Simulation summary

At the r2SCAN+rVV10 level, the etch step (*N)2SiF2 + HF(g) + HF(g) → (*N)SiF3 + *NH + HF(g) (HF breaking the Si-N back bond, with a second HF as the proton's relay; once the site has reacted with 1 HF; the site also has a dative bond to *NH2) on β-Si3N4(0001) with 6.0 NH2 and 6.0 NH per nm² (1.50 nm² cell) shows a length of the new Si-F bond in the product of 1.68 Å and a length of the new N-H bond in the product of 1.01 Å.